Calculated properties

ordered Cs$_{0.25}$Rb$_{0.75}$Br$_2$ in Cm, monoclinic by HSE06 hybrid DFT → mean Cs–neighbor distance (8 nearest neighbors) 3.711 Å, mean Rb–neighbor distance (8 nearest neighbors) 3.641 Å
CsGeF$_3$ in P2$_1$/m, monoclinic by r2SCAN meta-GGA → mean Cs–neighbor distance (8 nearest neighbors) 3.152 Å